DFT results

crystal & symmetry & case & method & remark & result \\
\hline
Nb4N3 & I4/mmm & Ge on N's site, the lowest of the inequivalent sites & r2SCAN meta-GGA & not checked against measurements & Ge impurity formation energy, referenced to bulk Ge and N$_{2}$ 5.97 eV \\
amorphous In-Ga-Zn-O (In:Ga:Zn = 3:2:1) & - & Zn atom (bonded to 4 O; 2.98 Å from the defect) at interstitial H (charge +1; as a hydroxyl; nearest metals Ga at 2.5 Å, In at 2.6 Å, In at 2.7 Å, In at 2.8 Å and In at 2.8 Å) & LAK on r2SCAN geometries & such values missed their lab check; a learned potential made the glass & C_Q(⁶⁷Zn) 23.6 MHz \\
gaseous Co(SiClF2)Cl & - & - & PW6B95-D3(BJ)//ωB97X-D3(BJ) & a ground state's spin is unsure & spin-state splitting ΔE$_{DQ}$ = E(doublet) − E(quartet) 25.1 kJ/mol \\
bare cubic TaN(100), distorted & - & N atom (bonded to C and W, and to Ta of the surface) of intact adsorbed W(NtBu)2(NMe2)2, coverage 0.65 per nm² & PBEsol ΔSCF on r2SCAN+rVV10 geometries & not checked against measurements; the thin slab distorts; the surface is metastable, as it has a lower form; the slab is probably too thin, so it may be 0.4 eV off; at best metastable, as a reacted form is lower; a bond of the surface opens & core-level N 1s binding-energy shift (relative to N bonded to C and W in gaseous W(NtBu)2(NMe2)2, after adding the adsorbate-free surface's work function) -0.95 eV \\